Calculated properties

effective-mass theory with HSE06 parameters and dopant level run on Ge-doped GaAs (1.5×10¹⁴ cm⁻³) under +0.4% strain finished: Eb = 27.9 meV, RMS radius = 3.48 nm